{"compound": "missing oxygen atom in a low-density amorphous InGaZnO₄ network of 4.75 g/cm³", "system": "168-atom supercell, sample 1, E_F at the CBM, referenced to ½O₂", "method": "DD-PBE0", "remark": "a learned potential made the glass; not checked against measurements", "formation energy at the most stable site in charge state +2 [eV]": 4.27, "formation energy at the most stable site in charge state 0 [eV]": 2.48}